First-principles data

Q: What does r2SCAN with HSE06's shift give for melt-quenched amorphous SiAlON (31 at.% Si, 4.2 at.% Al, 57.6 at.% O and 7.1 at.% N) (remark: a learned potential made the glass)?
A: The theoretical Tauc gap is 6.348 eV and the refractive index at 633 nm is 1.547.